DFT results

Calculations on an O atom (neighbours Ga at 1.84 Å (which has 4 O), In at 2.01 Å (4 O), In at 2.31 Å (6 O)) in amorphous In-Ga-Zn oxide (In:Ga:Zn = 2:1:3) (defect-free, quenched sample 6, 1 eV broadening, energy scale calibrated to ZnO's measured peak) with r2SCAN with a full core hole (remark: not checked against measurements; a learned potential made the glass) yield an O K-edge absorption cross section at the 1st of 2 peaks of 0.92 Mb and a cross section at the 2nd of 2 maxima in the O K-edge NEXAFS of 0.52 Mb.
With r2SCAN with half a core hole, we obtain for an O atom (neighbours Zn at 1.91 Å (which has 4 O), In at 2.08 Å (6 O), In at 2.13 Å (6 O)) in amorphous In-Zn-O with In:Zn = 1:5 (sample 5, generated by quenching, no defect introduced, smeared by 1 eV, energy axis anchored to the peak position measured for ZnO) (remark: not checked against measurements; a learned potential made the glass) an O K-edge absorption cross section at the 1st of 2 peaks of 0.86 Mb and a cross section at the 2nd of 2 maxima in the O K-edge NEXAFS of 1.06 Mb.
Calculations on an O atom (of a hydroxyl; neighbours Ga at 2.10 Å (which has 6 O), In at 2.13 Å (6 O), In at 2.33 Å (5 O); H at 0.980 Å; 0.98 Å from the defect) at interstitial H (charge +1; as a hydroxyl; nearest metals Ga at 2.3 Å, In at 2.4 Å, Ga at 2.5 Å, In at 2.7 Å and Ga at 2.8 Å) in amorphous In-Ga oxide (In:Ga = 1:5) (1 eV broadening, energy scale calibrated to ZnO's measured peak) with r2SCAN with half a core hole (remark: not checked against measurements; a learned potential made the glass) yield an O K-edge absorption cross section at the 1st of 2 peaks of 0.63 Mb and a cross section at the 2nd of 2 maxima in the O K-edge NEXAFS of 1.73 Mb.
Calculations on an O atom (neighbours Zn at 1.90 Å (which has 4 O), In at 2.04 Å (6 O), In at 2.08 Å (5 O)) in amorphous In-Ga-Zn oxide (In:Ga:Zn = 2:1:2) (defect-free, quenched sample 5, 1 eV broadening, energy scale calibrated to ZnO's measured peak) with LAK with a full core hole on r2SCAN geometries (remark: not checked against measurements; a learned potential made the glass) yield an O K-edge absorption cross section at the 1st of 3 peaks of 0.95 Mb, a cross section at the 2nd of 3 maxima in the O K-edge NEXAFS of 0.81 Mb and a maximum cross-section of the 3rd of 3 peaks in the O K-edge absorption spectrum of 0.61 Mb.
Calculations on an O atom (neighbours Zn at 1.92 Å (which has 4 O), Zn at 1.93 Å (4 O), Zn at 2.02 Å (3 O), Zn at 2.06 Å (5 O); 3.53 Å from the defect) at an O vacancy (charge 0; the missing O was bonded to 1 Ga and 3 Zn; nearest metals Zn at 1.7 Å, Zn at 1.8 Å, Zn at 1.9 Å, Ga at 3.0 Å and Zn at 3.2 Å) in amorphous Ga-Zn oxide (Ga:Zn = 1:2) (1 eV broadening, energy scale calibrated to ZnO's measured peak) with r2SCAN with half a core hole (remark: not checked against measurements; a learned potential made the glass; includes a lasting rearrangement of the glass) yield an O K-edge absorption cross section at the 1st of 2 peaks of 1.42 Mb and a cross section at the 2nd of 2 maxima in the O K-edge NEXAFS of 0.53 Mb.
With r2SCAN with a full core hole, we obtain for an O atom (neighbours Zn at 1.93 Å (which has 4 O), In at 2.06 Å (5 O), In at 2.19 Å (6 O), In at 2.52 Å (5 O)) in amorphous In-Zn-O with In:Zn = 1:1 (quenched structure 6 without defects, reorganized into a lower-energy form, spectrum broadened by 1 eV, energy scale aligned using the measured ZnO peak) (remark: not checked against measurements; a learned potential made the glass) an O K-edge absorption cross section at the 1st of 3 peaks of 0.79 Mb, a cross section at the 2nd of 3 maxima in the O K-edge NEXAFS of 0.86 Mb and a maximum cross-section of the 3rd of 3 peaks in the O K-edge absorption spectrum of 0.63 Mb.
Calculations on an O atom (neighbours Ga at 1.84 Å (which has 5 O), Zn at 1.95 Å (4 O), Zn at 1.98 Å (4 O), Zn at 2.28 Å (4 O)) in low-density non-crystalline InGaZnO4 (mass density 5.53 g/cm³) (quenched structure 5 without defects, reorganized into a lower-energy form, spectrum broadened by 1 eV, energy scale aligned using the measured ZnO peak) with r2SCAN with half a core hole (remark: not checked against measurements; a learned potential made the glass) yield an O K-edge absorption cross section at the 1st of 2 peaks of 1.11 Mb and a cross section at the 2nd of 2 maxima in the O K-edge NEXAFS of 1.37 Mb.
Calculations on an O atom (neighbours Zn at 1.88 Å (which has 4 O), Ga at 1.89 Å (5 O), Zn at 1.99 Å (4 O), Ga at 2.15 Å (5 O)) in amorphous In-Ga-Zn oxide (In:Ga:Zn = 1:4:1) (defect-free, quenched sample 7, 1 eV broadening, energy scale calibrated to ZnO's measured peak) with LAK with a full core hole on r2SCAN geometries (remark: not checked against measurements; a learned potential made the glass) yield an O K-edge absorption cross section at the 1st of 4 peaks of 0.83 Mb, a cross section at the 2nd of 4 maxima in the O K-edge NEXAFS of 1.01 Mb, a maximum cross-section of the 3rd of 4 peaks in the O K-edge absorption spectrum of 0.53 Mb and an O K-edge absorption cross section at the 4th of 4 peaks of 0.38 Mb.
With r2SCAN with half a core hole, we obtain for an O atom (neighbours In at 2.06 Å (which has 4 O), In at 2.06 Å (5 O), In at 2.12 Å (6 O)) in amorphous In-Ga-O with In:Ga = 2:1 (sample 7, generated by quenching, no defect introduced, smeared by 1 eV, energy axis anchored to the peak position measured for ZnO) (remark: not checked against measurements; a learned potential made the glass) an O K-edge absorption cross section at the 1st of 4 peaks of 0.98 Mb, a cross section at the 2nd of 4 maxima in the O K-edge NEXAFS of 0.73 Mb, a maximum cross-section of the 3rd of 4 peaks in the O K-edge absorption spectrum of 1.04 Mb and an O K-edge absorption cross section at the 4th of 4 peaks of 0.50 Mb.
With r2SCAN with a full core hole, we obtain for an O atom (of a hydroxyl; neighbours In at 2.23 Å (which has 6 O), In at 2.26 Å (5 O), In at 2.40 Å (6 O); H at 0.984 Å; 0.98 Å from the defect) at interstitial H (charge +1; as a hydroxyl; nearest metals Ga at 2.5 Å, In at 2.6 Å, In at 2.6 Å, In at 2.8 Å and Zn at 3.2 Å) in a-InGaZnO (In:Ga:Zn = 2:3:1) (smeared by 1 eV, energy axis anchored to the peak position measured for ZnO) (remark: not checked against measurements; a learned potential made the glass; includes a lasting rearrangement of the glass) an O K-edge absorption cross section at the 1st of 3 peaks of 0.98 Mb, a cross section at the 2nd of 3 maxima in the O K-edge NEXAFS of 1.25 Mb and a maximum cross-section of the 3rd of 3 peaks in the O K-edge absorption spectrum of 1.38 Mb.
Calculations on an O atom (neighbours In at 2.06 Å (which has 6 O), In at 2.11 Å (6 O), In at 2.20 Å (6 O), In at 2.27 Å (5 O)) in amorphous In-Ga-O with In:Ga = 3:1 (sample 5, generated by quenching, no defect introduced, smeared by 1 eV, energy axis anchored to the peak position measured for ZnO) with r2SCAN with a full core hole (remark: not checked against measurements; a learned potential made the glass) yield an O K-edge absorption cross section at the 1st of 2 peaks of 1.11 Mb and a cross section at the 2nd of 2 maxima in the O K-edge NEXAFS of 0.83 Mb.
Calculations on an O atom (neighbours Ga at 1.84 Å (which has 4 O), Zn at 2.04 Å (5 O), Zn at 2.17 Å (4 O), In at 2.22 Å (4 O); 2.71 Å from the defect) at an O vacancy (charge 0; the missing O was bonded to 2 In and 2 Zn; nearest metals In at 1.6 Å, In at 1.8 Å, Zn at 2.3 Å, Zn at 2.5 Å and Zn at 3.2 Å) in a-InGaZnO (In:Ga:Zn = 3:1:1) (smeared by 1 eV, energy axis anchored to the peak position measured for ZnO) with r2SCAN with a full core hole (remark: not checked against measurements; a learned potential made the glass; includes a lasting rearrangement of the glass) yield an O K-edge absorption cross section at the 1st of 3 peaks of 0.98 Mb, a cross section at the 2nd of 3 maxima in the O K-edge NEXAFS of 0.77 Mb and a maximum cross-section of the 3rd of 3 peaks in the O K-edge absorption spectrum of 0.58 Mb.
With r2SCAN with a full core hole, we obtain for an O atom (neighbours Zn at 1.89 Å (which has 4 O), Zn at 1.90 Å (4 O), In at 2.19 Å (5 O); 3.12 Å from the defect) at an O vacancy (charge 0; the missing O was bonded to 2 In and 2 Zn; nearest metals Zn at 1.5 Å, Zn at 1.6 Å, In at 2.3 Å, In at 2.6 Å and Zn at 2.9 Å) in amorphous In-Zn oxide (In:Zn = 1:2) (1 eV broadening, energy scale calibrated to ZnO's measured peak) (remark: not checked against measurements; a learned potential made the glass) an O K-edge absorption cross section at the 1st of 3 peaks of 0.99 Mb, a cross section at the 2nd of 3 maxima in the O K-edge NEXAFS of 0.59 Mb and a maximum cross-section of the 3rd of 3 peaks in the O K-edge absorption spectrum of 0.51 Mb.
With r2SCAN with half a core hole, we obtain for an O atom (neighbours Ga at 1.83 Å (which has 4 O), Ga at 1.83 Å (4 O), Zn at 1.92 Å (4 O)) in a-InGaZnO (In:Ga:Zn = 1:3:2) (sample 8, generated by quenching, no defect introduced, smeared by 1 eV, energy axis anchored to the peak position measured for ZnO) (remark: not checked against measurements; a learned potential made the glass) an O K-edge absorption cross section at the 1st of 2 peaks of 1.64 Mb and a cross section at the 2nd of 2 maxima in the O K-edge NEXAFS of 0.46 Mb.
Calculations on an O atom (neighbours Zn at 1.88 Å (which has 3 O), In at 2.12 Å (5 O), In at 2.19 Å (5 O); 2.44 Å from the defect) at an O vacancy (charge +2; the missing O was bonded to 1 In and 3 Zn; nearest metals In at 2.1 Å, Zn at 2.3 Å, Zn at 2.5 Å, Zn at 2.8 Å and Ga at 3.4 Å) in a-InGaZnO (In:Ga:Zn = 1:1:2) (smeared by 1 eV, energy axis anchored to the peak position measured for ZnO) with r2SCAN with a full core hole (remark: not checked against measurements; a learned potential made the glass) yield an O K-edge absorption cross section at the 1st of 3 peaks of 1.05 Mb, a cross section at the 2nd of 3 maxima in the O K-edge NEXAFS of 0.64 Mb and a maximum cross-section of the 3rd of 3 peaks in the O K-edge absorption spectrum of 0.66 Mb.
With r2SCAN with half a core hole, we obtain for an O atom (neighbours Zn at 2.05 Å (which has 5 O), Ga at 2.09 Å (5 O), In at 2.23 Å (6 O), In at 2.26 Å (6 O)) in a-InGaZnO (In:Ga:Zn = 3:2:1) (sample 1, generated by quenching, no defect introduced, smeared by 1 eV, energy axis anchored to the peak position measured for ZnO) (remark: not checked against measurements; a learned potential made the glass) an O K-edge absorption cross section at the 1st of 2 peaks of 1.22 Mb and a cross section at the 2nd of 2 maxima in the O K-edge NEXAFS of 0.95 Mb.
With r2SCAN with a full core hole, we obtain for an O atom (neighbours Zn at 2.00 Å (which has 5 O), Zn at 2.02 Å (4 O), Zn at 2.16 Å (5 O), In at 2.18 Å (5 O); 2.75 Å from the defect) at an O vacancy (charge 0; the missing O was bonded to 3 In; nearest metals In at 1.8 Å, In at 1.9 Å, In at 2.2 Å, Zn at 3.4 Å and Zn at 3.5 Å) in amorphous In-Zn oxide (In:Zn = 5:1) (1 eV broadening, energy scale calibrated to ZnO's measured peak) (remark: not checked against measurements; a learned potential made the glass; it may ionize in a larger cell; includes a lasting rearrangement of the glass) an O K-edge absorption cross section at the 1st of 3 peaks of 1.11 Mb, a cross section at the 2nd of 3 maxima in the O K-edge NEXAFS of 0.86 Mb and a maximum cross-section of the 3rd of 3 peaks in the O K-edge absorption spectrum of 0.53 Mb.
With r2SCAN with half a core hole, we obtain for an O atom (neighbours Zn at 1.91 Å (which has 4 O), Zn at 1.92 Å (4 O), In at 2.09 Å (6 O)) in amorphous In-Zn-O with In:Zn = 1:3 (sample 6, generated by quenching, no defect introduced, smeared by 1 eV, energy axis anchored to the peak position measured for ZnO) (remark: not checked against measurements; a learned potential made the glass) an O K-edge absorption cross section at the 1st of 2 peaks of 1.03 Mb and a cross section at the 2nd of 2 maxima in the O K-edge NEXAFS of 1.10 Mb.
Calculations on an O atom (neighbours In at 2.02 Å (which has 5 O), In at 2.06 Å (6 O), In at 2.12 Å (6 O)) in a-InGaZnO (In:Ga:Zn = 2:1:1) (sample 6, generated by quenching, no defect introduced, smeared by 1 eV, energy axis anchored to the peak position measured for ZnO) with LAK with a full core hole on r2SCAN geometries (remark: not checked against measurements; a learned potential made the glass) yield an O K-edge absorption cross section at the 1st of 3 peaks of 0.86 Mb, a cross section at the 2nd of 3 maxima in the O K-edge NEXAFS of 0.86 Mb and a maximum cross-section of the 3rd of 3 peaks in the O K-edge absorption spectrum of 0.44 Mb.
Calculations on an O atom (neighbours Zn at 2.02 Å (which has 5 O), In at 2.12 Å (6 O), In at 2.12 Å (5 O), In at 2.33 Å (6 O)) in a-InGaZnO (In:Ga:Zn = 10:1:1) (sample 5, generated by quenching, no defect introduced, smeared by 1 eV, energy axis anchored to the peak position measured for ZnO) with r2SCAN with a full core hole (remark: not checked against measurements; a learned potential made the glass) yield an O K-edge absorption cross section at the 1st of 3 peaks of 0.77 Mb, a cross section at the 2nd of 3 maxima in the O K-edge NEXAFS of 1.01 Mb and a maximum cross-section of the 3rd of 3 peaks in the O K-edge absorption spectrum of 0.34 Mb.
With r2SCAN with a full core hole, we obtain for an O atom (neighbours Ga at 1.85 Å (which has 4 O), Ga at 1.85 Å (4 O), Zn at 2.21 Å (4 O), Zn at 2.36 Å (5 O)) in amorphous Ga-Zn-O with Ga:Zn = 1:1 (sample 4, generated by quenching, no defect introduced, smeared by 1 eV, energy axis anchored to the peak position measured for ZnO) (remark: not checked against measurements; a learned potential made the glass) an O K-edge absorption cross section at the 1st of 6 peaks of 0.95 Mb, a cross section at the 2nd of 6 maxima in the O K-edge NEXAFS of 0.95 Mb, a maximum cross-section of the 3rd of 6 peaks in the O K-edge absorption spectrum of 0.88 Mb, an O K-edge absorption cross section at the 4th of 6 peaks of 0.90 Mb, an O K-edge absorption cross section at the 5th of 6 peaks of 0.63 Mb and an O K-edge absorption cross section at the 6th of 6 peaks of 0.40 Mb.
Calculations on an O atom (neighbours Ga at 1.77 Å (which has 3 O), Zn at 1.98 Å (4 O), In at 2.10 Å (5 O); 3.03 Å from the defect) at an O vacancy (charge 0; the missing O was bonded to 1 In and 2 Ga; nearest metals Ga at 1.6 Å, In at 1.9 Å, Ga at 2.4 Å, Zn at 2.8 Å and In at 3.6 Å) in a-InGaZnO (In:Ga:Zn = 1:2:1) (smeared by 1 eV, energy axis anchored to the peak position measured for ZnO) with r2SCAN with half a core hole (remark: not checked against measurements; a learned potential made the glass) yield an O K-edge absorption cross section at the 1st of 3 peaks of 0.83 Mb, a cross section at the 2nd of 3 maxima in the O K-edge NEXAFS of 1.11 Mb and a maximum cross-section of the 3rd of 3 peaks in the O K-edge absorption spectrum of 0.44 Mb.
With r2SCAN with a full core hole, we obtain for an O atom (neighbours Ga at 1.88 Å (which has 5 O), Zn at 1.91 Å (4 O), Ga at 2.01 Å (5 O)) in amorphous Ga-Zn-O with Ga:Zn = 5:1 (sample 3, generated by quenching, no defect introduced, smeared by 1 eV, energy axis anchored to the peak position measured for ZnO) (remark: not checked against measurements; a learned potential made the glass) an O K-edge absorption cross section at the 1st of 2 peaks of 0.92 Mb and a cross section at the 2nd of 2 maxima in the O K-edge NEXAFS of 0.98 Mb.
Calculations on an O atom (neighbours Zn at 2.00 Å (which has 4 O), In at 2.07 Å (6 O), In at 2.15 Å (6 O), Zn at 2.16 Å (5 O)) in amorphous In-Zn oxide (In:Zn = 2:1) (defect-free, quenched sample 8, 1 eV broadening, energy scale calibrated to ZnO's measured peak) with LAK with a full core hole on r2SCAN geometries (remark: not checked against measurements; a learned potential made the glass) yield an O K-edge absorption cross section at the 1st of 3 peaks of 0.74 Mb, a cross section at the 2nd of 3 maxima in the O K-edge NEXAFS of 0.91 Mb and a maximum cross-section of the 3rd of 3 peaks in the O K-edge absorption spectrum of 0.32 Mb.
With r2SCAN with a full core hole, we obtain for an O atom (neighbours Ga at 1.81 Å (which has 4 O), Ga at 1.83 Å (4 O), Zn at 2.05 Å (5 O)) in amorphous Ga-Zn oxide (Ga:Zn = 2:1) (defect-free, quenched sample 2, 1 eV broadening, energy scale calibrated to ZnO's measured peak) (remark: not checked against measurements; a learned potential made the glass) an O K-edge absorption cross section at the 1st of 3 peaks of 1.01 Mb, a cross section at the 2nd of 3 maxima in the O K-edge NEXAFS of 0.99 Mb and a maximum cross-section of the 3rd of 3 peaks in the O K-edge absorption spectrum of 0.67 Mb.
With LAK with a full core hole on r2SCAN geometries, we obtain for an O atom (neighbours Ga at 1.85 Å (which has 4 O), Ga at 1.94 Å (5 O), Ga at 2.05 Å (5 O); 2.5 Å from the defect) at an O vacancy (charge +2; the missing O was bonded to 3 Ga; nearest metals Ga at 2.2 Å, Ga at 2.5 Å, Ga at 2.5 Å, Ga at 3.0 Å and Ga at 3.6 Å) in amorphous Ga2O3 (smeared by 1 eV, energy axis anchored to the peak position measured for ZnO) (remark: not checked against measurements; a learned potential made the glass) an O K-edge absorption cross section at the 1st of 3 peaks of 0.99 Mb, a cross section at the 2nd of 3 maxima in the O K-edge NEXAFS of 0.70 Mb and a maximum cross-section of the 3rd of 3 peaks in the O K-edge absorption spectrum of 0.66 Mb.
With r2SCAN with half a core hole, we obtain for an O atom (neighbours Zn at 1.84 Å (which has 3 O), Zn at 1.89 Å (4 O), Zn at 1.94 Å (4 O); 2.89 Å from the defect) at an O vacancy (charge 0; the missing O was bonded to 1 Ga and 2 Zn; nearest metals Ga at 1.6 Å, Zn at 1.7 Å, Zn at 2.4 Å, Zn at 2.8 Å and Zn at 2.8 Å) in amorphous Ga-Zn-O with Ga:Zn = 1:5 (smeared by 1 eV, energy axis anchored to the peak position measured for ZnO) (remark: not checked against measurements; a learned potential made the glass) an O K-edge absorption cross section at the 1st of 2 peaks of 1.05 Mb and a cross section at the 2nd of 2 maxima in the O K-edge NEXAFS of 0.52 Mb.
Calculations on an O atom (neighbours Ga at 1.85 Å (which has 5 O), Ga at 1.94 Å (5 O), In at 2.14 Å (6 O)) in amorphous In-Ga-O with In:Ga = 1:2 (sample 3, generated by quenching, no defect introduced, smeared by 1 eV, energy axis anchored to the peak position measured for ZnO) with r2SCAN with half a core hole (remark: not checked against measurements; a learned potential made the glass) yield an O K-edge absorption cross section at the 1st of 3 peaks of 1.19 Mb, a cross section at the 2nd of 3 maxima in the O K-edge NEXAFS of 0.88 Mb and a maximum cross-section of the 3rd of 3 peaks in the O K-edge absorption spectrum of 0.67 Mb.
Calculations on an O atom (neighbours Ga at 1.82 Å (which has 4 O), Zn at 1.94 Å (4 O), Zn at 2.10 Å (5 O)) in amorphous In-Ga-Zn oxide (In:Ga:Zn = 5:1:3) (defect-free, quenched sample 5, 1 eV broadening, energy scale calibrated to ZnO's measured peak) with LAK with a full core hole on r2SCAN geometries (remark: not checked against measurements; a learned potential made the glass) yield an O K-edge absorption cross section at the 1st of 2 peaks of 1.01 Mb and a cross section at the 2nd of 2 maxima in the O K-edge NEXAFS of 0.81 Mb.
With r2SCAN with a full core hole, we obtain for an O atom (of a hydroxyl; neighbours Ga at 1.92 Å (which has 4 O), Ga at 1.98 Å (4 O); H at 0.977 Å; 0.98 Å from the defect) at interstitial H (charge +1; as a hydroxyl; nearest metals Ga at 2.4 Å, Ga at 2.5 Å, Ga at 2.5 Å, Ga at 2.6 Å and In at 3.2 Å) in amorphous In-Ga-O with In:Ga = 1:1 (smeared by 1 eV, energy axis anchored to the peak position measured for ZnO) (remark: not checked against measurements; a learned potential made the glass) an O K-edge absorption cross section at the 1st of 2 peaks of 1.83 Mb and a cross section at the 2nd of 2 maxima in the O K-edge NEXAFS of 1.21 Mb.